Simulation summary

CuAu-I ordered InGaAs2, silicon dopant on a gallium site, ordered alloy, ground-state structure in each charge state | DFT-HSE06 (remark: not checked against measurements) | lowest principal value of the elastic dipole (positive if it expands the crystal) (charge +1, Fermi level at the valence band top) -2.5 eV | middle principal value of the elastic dipole (positive if it expands the crystal) (charge +1, Fermi level at the valence band top) -0.4 eV | highest principal value of the elastic dipole (positive if it expands the crystal) (charge +1, Fermi level at the valence band top) -0.4 eV
free pair of neutral copper and antimony atoms, lowest state identified, atoms colliding head-on, vs. initial relative kinetic energy | scalar-relativistic r2SCAN (remark: not checked against measurements) | distance of closest approach (at 1 eV) 1.834 Å | distance of closest approach (at 3 eV) 1.741 Å | distance of closest approach (at 10 eV) 1.567 Å | distance of closest approach (at 30 eV) 1.354 Å | distance of closest approach (at 100 eV) 1.099 Å | distance of closest approach (at 300 eV) 0.871 Å
Au (space group Fm-3m), interstitial N | RPBE (remark: not checked against measurements) | formation energy relative to that of N's most stable site 0.00 eV
bare Pt(111), one impact of a neutral 6.8 eV Xe atom, incident at 45° from the normal, on a line that passes 0.88 Å from Pt at the top and 1.29 Å from Pt at the top, slab at 0 K | PBEsol molecular dynamics (remark: not checked against measurements; one trajectory, not a mean) | greatest depth of the Xe (below the host's highest atom, negative above it) -1.81 Å | greatest recoil energy of any of the slab's atoms 2.35 eV
bare ruthenium(0001), reaction AlH3(NMe3) → AlH2(NMe3)* + H* (AlH3(NMe3) = trihydrido(trimethylamine)aluminium), in-plane cell area 1.01 nm², pressure of the gas 10 Pa | transition-state theory on rev-vdW-DF2//r2SCAN+rVV10 (remark: this method missed its lab check on sticking probabilities; assumes that the H is carried off) | log10 of the net rate per site in s⁻¹, ignoring competing reactions (150 °C) 4.4 | log10 of the net rate per site in s⁻¹, ignoring competing reactions (250 °C) 4.4 | log10 of the net rate per site in s⁻¹, ignoring competing reactions (350 °C) 4.3 | log10 of the net rate per site in s⁻¹, ignoring competing reactions (450 °C) 4.3
cleavage of the RuO–H bond in gas-phase Ru(O)H | PBE0-D3(BJ)//ωB97X-D3(BJ) (remark: not checked against measurements) | bond dissociation energy at 0 K 2.68 eV
α-quartz SiO2 (space group P3221), copper dopant on a silicon site, charge -1, spin 1, about C2 symmetry, nucleus: O with 1 Si at 1.58 Å and 1 Cu at 1.81 Å, 1.81 Å from the atom with the most spin, mean of 2 alike | r2SCAN on HSE06 geometries | quadrupole coupling eQVzz/h of ¹⁷O -3.47 MHz | net spin on the atom (in its Voronoi cell) 0.171 electrons
sinoite (Si2ON2), sulfur dopant on an oxygen site | DD-RSH-CAM | distance from the S atom to its nearest neighbour, Si (charge -2) 2.20 Å | displacement of the S atom from the lattice site (charge -2) 1.74 Å
N atom adsorbed on the Si-terminated NbSi2(10-12) surface | rev-vdW-DF2 (remark: the surface itself rearranges) | net Bader charge on the adsorbate -1.66 e | work function change on adsorption (one adsorbate per 1.53 nm²) -0.04 eV | highest harmonic wavenumber of the adsorbate 673 cm-1
bare Mo(110), surface Mo atom (bonded to 10 Mo, and to C and O of the adsorbate; level with the adsorbate-free surface's top heavy atom; one of 2 alike) beside intact adsorbed CoCp(CO)2, coverage 0.89 per nm² | r2SCAN ΔSCF on r2SCAN+rVV10 geometries (remark: its lab check passed, but had no case like this) | core-level Mo 3d5/2 binding energy (from the Fermi level, calibrated to one measured line) 227.92 eV | core-level Mo 3d5/2 binding-energy shift (relative to the substrate's own line) 0.03 eV | initial-state part of the Mo 3d5/2 shift (relative to the substrate's own line) 0.12 eV | final-state (screening) part of the Mo 3d5/2 shift (relative to the substrate's own line) -0.09 eV
Al_Mo in free-standing monolayer 2H-MoTe2 | dielectric-dependent range-separated hybrid r2SCAN (remark: such values missed their lab check) | transition level above valence band (-1/-2) 1.64 eV | transition level below conduction band (-1/-2) 0.26 eV | transition level relative to the vacuum level (-1/-2) -3.76 eV
the gas-phase dissociative electron attachment e⁻ + SiF2(NCO) → SiF(NCO) + F⁻ | ωB97M-V//ωB97X-D3(BJ) (remark: not checked against measurements) | thermochemical threshold energy at 0 K 1.12 eV
pseudomorphic Mo on Nb(100) | RPBE (remark: the same calculation in r2SCAN+rVV10 missed its lab check on wetting) | energy per atom to add monolayer 1 from the unstrained bulk metal (negative if it wets) 0.37 eV | energy per atom to add monolayer 2 from the unstrained bulk metal 0.10 eV | energy per atom to add monolayer 3 from the unstrained bulk metal 0.15 eV | change in surface energy from the first monolayer, against the bulk metal 0.54 J/m² | binding energy per atom of the first monolayer against free atoms (positive if bound) 5.28 eV | energy per atom to bury the first monolayer under the substrate's top layer -0.51 eV
corundum (Al2O3), nitrogen in an interstitial position, charge +3, atom: N with 3 O at 1.42 to 1.46 Å and 2 Al at 2.19 to 2.29 Å, part of the defect | r2SCAN ΔSCF (remark: such values missed their lab check; metastable, as the same atoms form a lower defect) | core-level N 1s binding-energy shift (relative to N on O's site at charge -1) 11.71 eV | initial-state part of the N 1s shift (relative to N on O's site at charge -1) 11.79 eV | final-state (screening) part of the N 1s shift (relative to N on O's site at charge -1) -0.08 eV
H_i defect in amorphous In-Zn oxide, cation ratio In:Zn = 5:1, 174-atom model no. 1, EF = E_CBM, chemical potential from ½H2 | DFT-r2SCAN (remark: a learned potential made the glass; the activation energy is too high, to judge by measurements) | lowest formation energy plus long-range migration barrier (charge +1) -0.52 eV
dangling bond on an In atom bonded to two P and one O, close to the interface of In-terminated InP(001) with Al2O3, 0.4 Å below interface 1 on the InP side, top Al2O3/cation-terminated InP(001) interface | TASK (remark: one site in one model; includes a wider rearrangement of the stack; the same calculation in HSE06 failed its lab check on Si and SiC) | effective correlation energy U (charge 0) 0.36 eV
amorphous In-Ga-Zn-O (In:Ga:Zn = 5:1:3), O atom (bonded to 2 In, 1 Ga and 1 Zn; 3.12 Å from the defect) at an O vacancy holding two H (charge 0; as two H on metals; the missing O was bonded to 3 In and 1 Zn; nearest metals In at 1.9 Å, In at 2.5 Å, In at 2.5 Å, Zn at 2.6 Å and In at 3.6 Å) | DFT-r2SCAN (remark: not checked against measurements; a learned potential made the glass; with the core hole its sign may differ) | initial-state O 1s binding-energy shift (relative to its element's mean in the defect-free film) 0.28 eV | initial-state O 1s binding-energy shift (relative to the same atom without the defect) -0.12 eV
MoP (space group P-6m2), freestanding 4.93 nm thick membrane with (0001) surface orientation, made, 31 atomic layers, Mo-terminated on both sides, T = 300 K, transport along [11-20] | PBEsol on rescaled r2SCAN geometries (remark: not checked against measurements) | ballistic conductance per width 38.6 G₀/nm | ballistic conductance per cross-sectional area 0.611 ×10¹⁵ S/m² | ratio to the bulk's ballistic conductance per area 0.973 | ratio to the bulk's conductivity (at the same constant relaxation time) 0.778
Cl2 adsorbed on bare θ-TaN(0001), ending in Ta, coverage 1.12 per nm², reacted: split into 2 × Cl (on Ta), 1 Cl-Cl bond opened | rev-vdW-DF2 (remark: the surface is metastable, as it has a lower form) | shortest bond from adsorbate Cl to surface Ta 2.48 Å
N on O's site in amorphous InGaZnO4 of low density (5.53 g/cm³), at an O site originally bonded to Ga at 1.86 Å, Zn at 1.96 Å, In at 2.11 Å | HSE06 (relaxed in HSE06) (remark: a learned potential made the glass; not checked against measurements, and a related check on crystals missed; one site in one model) | effective correlation energy U -0.01 eV
benzotriazole adsorbed on bare Ge(100), with buckled dimers (p(2×2)), adsorbed without dissociation, 0.78/nm² | ωB97M-V//r2SCAN+rVV10 (remark: the same calculation in r2SCAN+rVV10 missed its lab check) | adsorption energy (negative if bound) -1.53 eV
HfZrO4 (space group Pc), vacancy of O, on the O site with 2 Hf + 1 Zr neighbours at a mean 2.11 Å, net spin 0 μB at charge +2 and 1 μB at charge +1 | DFT-HSE06 (remark: such values missed their lab check) | emission width at 0 K (electron capture at charge +2) 0.49 eV
aluminum interstitial in amorphous Al3O3N, charge state +3, averaged over cells | HSE06 on r2SCAN geometries (remark: not checked against measurements; a learned potential made the glass; a lower path may be missing) | barrier to migrate 10 Å from its lowest site 2.94 eV
amorphous Ga2O3, O atom (bonded to 3 Ga; 3.53 Å from the defect) at interstitial H (charge -1; as H on metal; nearest metals Ga at 1.6 Å, Ga at 2.0 Å, Ga at 2.7 Å, Ga at 2.8 Å and Ga at 3.2 Å) | HSE06 on r2SCAN geometries (remark: such values missed their lab check; a learned potential made the glass; usually not the lowest form at this charge) | quadrupole coupling C_Q of ¹⁷O 5.47 MHz
bare tungsten(110), dichlorobis(cyclopentadienyl)hafnium adsorbed on a full inhibitor layer of aniline (bound by aniline → C6H6N* + ½ H2; 2.0 per nm²), A = 1.48 nm² per cell | transition-state theory on rev-vdW-DF2//r2SCAN+rVV10 (remark: not checked against measurements; with estimated vibrations) | Arrhenius activation energy of molecular desorption (250 °C) 0.93 eV | log10 of the rate constant of molecular desorption in s⁻¹ (150 °C) 7.7 | log10 of the rate constant of molecular desorption in s⁻¹ (250 °C) 9.8 | log10 of the rate constant of molecular desorption in s⁻¹ (350 °C) 11.3
V_O defect in amorphous In-Ga-Zn oxide, In/Ga/Zn = 3/1/2, sample mean | r2SCAN + transition-state theory (remark: a learned potential made the glass; not checked against measurements) | log10 of the defect's diffusivity in cm²/s (at 100 °C, Fermi level at the conduction band minimum, with trapping at charge 0) -20.0 | log10 of the defect's diffusivity in cm²/s (at 200 °C, Fermi level at the conduction band minimum, with trapping at charge 0) -16.0 | log10 of the defect's diffusivity in cm²/s (at 300 °C, Fermi level at the conduction band minimum, with trapping at charge 0) -13.4 | log10 of the defect's diffusivity in cm²/s (at 400 °C, Fermi level at the conduction band minimum, with trapping at charge 0) -11.6
180° domain wall parallel to (10-10) in CuI (wurtzite, P6_3mc), zigzag inversion domain boundary IDB* | DFT-PBEsol (remark: not checked against measurements; a lower form on the path isn't counted) | barrier for the whole wall to move one step 143.9 mJ/m²
CoSi2 (space group Fm-3m), freestanding 0.61 nm thick membrane with (111) surface orientation, made, 6 atomic planes, both surfaces ending in Si 0.77 Å above the adjacent Co plane as cut, ordered Cl overlayer adsorbed on the upper surface at a coverage of 8.2 atoms nm⁻² | DFT-r2SCAN | height of Cl above the film's highest atom 1.78 Å | shortest distance from adsorbed Cl to Si 2.14 Å | shortest distance from adsorbed Cl to Co 2.44 Å
hydroxylated m-ZrO2(-111), bridging OH coverage 4.5 nm⁻², tetrakis(dimethylamido)hafnium adsorbed on a full inhibitor layer of butylphosphonic acid (bound by BuPO3H2 + OH* → PC4H10O3* + H2O; 4.5 per nm²), in-plane cell area 1.33 nm², pressure of the gas 10 Pa | transition-state theory on HSE06-D3(BJ)//r2SCAN+rVV10 (remark: not checked against measurements; the reference layer relaxed to a lower form; with estimated vibrations) | log10 of the equilibrium fractional coverage by the intact molecule, ignoring reactions (250 °C) -9.0
rutile TiO2 supercell (16 formula units) containing 2 interstitial H plus 1 Sr substituting for Ti, lowest-energy configuration found, relaxed to zero stress, space group P1, parent rutile axes with a ≤ b | DFT-PBEsol (remark: the same calculation in PBEsol on the r2SCAN+rVV10 structure missed its lab check; the rutile cell can't hold a distortion that may lower it) | optical permittivity along a 6.59 | optical permittivity along b 6.58 | optical permittivity along c 7.59
gas-phase dissociative ionization e⁻ + InH3(PMe3) → InH2(PMe3) + H⁺ + 2 e⁻ | ωB97M-V//ωB97X-D3(BJ) (remark: not checked against measurements) | thermochemical threshold energy at 0 K 16.61 eV
AbA BcB CbC AcA polytype of 4-layer WSe2, site letters run upward through the stack, cations lowercase and anions uppercase | rev-vdW-DF2 (remark: not checked against measurements) | valence band maximum relative to the vacuum above -5.060 eV | conduction band minimum relative to the vacuum above -3.975 eV